Calculated properties

Formula	Space group	Case	Method	Remark	Hole effective mass (harmonic mean over directions) [m₀]
Cu2InGaS4	I-4	-1.5% biaxial strain in the (001) plane	PBEsol+D3(BJ)+SOC	doubtful: the gap is so narrow that the bands may be inverted	0.196